WVSe₂Te₂ (P3m1, No. 156) | r²SCAN+rVV10 | atomic volume: 23.1 Å³/atom
Ba2YAsO6 (Fm-3m) | SOGGA | average electron effective mass: 0.52 mₑ
HgSnSTe (C2/m, No. 12) | DFT (PBEsol) | theoretical energy gap: 0.00 eV
Mg₂Al₂S₃Te₂ (P3̄m1, No. 164) | rVV10 | atomic volume: 24.6 Å³/atom
CrGaNb₂O₈ (C2/m, No. 12) | DFT (PBEsol) | average electron effective mass: 0.91 mₑ
Co₄Hf₃Ga (Im3̄m, No. 229) | DFT (r2SCAN) | crystallographic density Dx: 11.79 g/cm^3 | mean nearest-neighbor separation: 2.679 Å | a-axis lattice constant: 6.188 Å | average distance between Ga and its 8 nearest neighbours: 2.679 Å | average distance between Hf and its 8 nearest neighbours: 2.679 Å
D022 VPd₃ (I4/mmm, No. 139), +2% biaxial strain parallel to (001) | DFT (r2SCAN) | lowest optical phonon frequency at Γ (imaginary shown as negative): 140.8 cm-1
Mg2Ge2PBi3 (C2), +6.75% shear strain between [001] and [010] | M11 | theoretical energy gap: 3.76 eV
MoPt₃Al₂ (P4/mmm, No. 123) | DFT (PBEsol) | elastic constant C33: 317.6 GPa | elastic constant C44: 99.03 GPa | Poisson's ratio (Hill): 0.332 | longitudinal sound speed in the polycrystalline material: 5.020 km/s | S-wave velocity of the polycrystalline material: 2.515 km/s | θD from the mean sound velocity: 345.1 K
AlIn₃P₃Sb (Pm, No. 6), +2.4% [100] uniaxial strain | DFT (r2SCAN) | a-axis lattice constant: 6.088 Å | unit-cell parameter b: 4.164 Å | unit cell dimension c: 8.391 Å | crystallographic density Dx: 4.576 g/cm^3 | mean nearest-neighbor separation: 2.514 Å | distance from indium to the closest atom in its first coordination shell: 2.563 Å
YTi₂Fe₃ (P4/mmm, No. 123) | DFT (PBEsol) | theoretical energy gap: 0.00 eV
Nb₂VMn₃ (P4/mmm, No. 123), +2% biaxial strain parallel to (110) | DFT (r2SCAN) | electronic DOS in a window of about ±0.2 eV centered on the Fermi energy: 0.296 states/eV per atom | E_strain: 12.37 meV per atom | avg. in-plane stress (+ = tension): 7.078 GPa
CoNi3In4 (Im-3m) | hybrid DFT (HSE06) | atomic volume: 15.4 Å³/atom
Mg₂GaSi (Amm2, No. 38), -0.75% [100] uniaxial strain | SevenNet-l3i5 (machine-learned potential) | atomic volume: 19.6 Å³/atom
Mg2SO (Cmmm) | OFR2 | theoretical energy gap: 2.39 eV
TiCu2Si (P4/mmm) | DFT (PBEsol) | lowest optical phonon frequency at Γ (imaginary shown as negative): 128.6 cm-1
Zr₄AgCu (I422, No. 97) | EAM (force field) | elastic constant C11: 109.6 GPa | elastic constant C12: 115.6 GPa | elastic constant C13: 88.59 GPa | elastic constant C33: 148.4 GPa | elastic constant C44: 35.78 GPa
Ca₂NI (P6₃/mmc, No. 194), +2% biaxial strain parallel to (101̄0) | mBEEF | atomic volume: 24.1 Å³/atom
Mg₂Cd₂Se₂TeS (P1, No. 1) | PET-OMat-S+D3(BJ) (machine-learned potential) | E_form: -0.85 eV per atom
CsCdBiCl₆ (P312, No. 149) | hybrid DFT (HSE06) | theoretical energy gap: 5.01 eV
Cd₂Hg₂ZnS₅ (R3m, No. 160), -1.5% biaxial strain parallel to (0001) | hybrid DFT (HSE06) | a-axis lattice constant: 4.041 Å | unit cell dimension c: 51.14 Å | crystallographic density Dx: 5.866 g/cm^3 | mean nearest-neighbor separation: 2.478 Å | distance from sulfur to the closest atom in its first coordination shell: 2.337 Å | largest S–ligand distance in the first coordination shell: 2.540 Å
W₂Ni (I4/mcm, No. 140) | AM05 | atomic volume: 13.8 Å³/atom
CdHgZn2S4 (I-4) | PET-OMAD-S (machine-learned potential) | E_form: -0.61 eV per atom
Re₃Se₄Te₂ (P3̄m1, No. 164) | r²SCAN+rVV10 | lowest optical phonon frequency at Γ (imaginary shown as negative): 10.33 cm-1